Simulation summary

compound & space group & system & method & remark & result \\
\hline
strontium scandium copper telluride SrScCuTe₃ & P2₁/m & - & MS1 & - & m_e* 0.53 m0 \\
Ag₂BiSbO₂S₂ & Imma & - & SevenNet-l3i5+D3(BJ) (machine-learned potential) & doubtful: the cell and its end members may not have kept one structure & ΔH_mix relative to AgBiOS (P4/nmm) and AgSbOS (P4/nmm) -17.39 meV atom⁻¹ \\
lanthanum platinum germanide LaPtGe₂ & Cmcm & (001) facet, 8.8 Å film & DFT (r2SCAN) & - & average distance from each atom to its closest neighbor 2.660 angstrom; film thickness (nucleus to nucleus) 6.937 angstrom; separation of the closest pair of atoms 2.449 angstrom \\
Zr₄RhGa intermetallic & I422 & - & BLYP & - & near-Fermi-level density of states (DOS, window half-width ≈ 0.4 eV) 1.072 states/eV per atom \\